Calculated properties

| compound | case | functional | remark | 1σ scatter in ΔE$_B$(Zn 2p) over 7 sites where the atom is Zn [eV] |
|---|---|---|---|---|
| a-InGaZnO$_4$ (low density, 4.75 g/cc) | metal with a share of the trapped electrons at interstitial H (charge -1; with two electrons trapped on metals) | r²SCAN ΔSCF | not checked against measurements; a learned potential made the glass; most sites may ionize in a larger cell; some sites include a lasting rearrangement of the glass; most sites are probably less stable than at charge +1 | 0.24 |